Simulation summary

gaseous AuMe(NCMe), NCMe: acetonitrile by PBE0-D3(BJ) => central-atom-to-ligand Au-C distance 2.013 Å, central-atom-to-ligand Au-N distance 2.035 Å, q_IAO of the central Au 0.31 e, q(Au) of the central atom from Bader analysis 0.16 e
gaseous AuMe(OH2) by PBE0-D3(BJ) => central-atom-to-ligand Au-C distance 1.997 Å, central-atom-to-ligand Au-O distance 2.228 Å, q_IAO of the central Au 0.20 e, q(Au) of the central atom from Bader analysis 0.05 e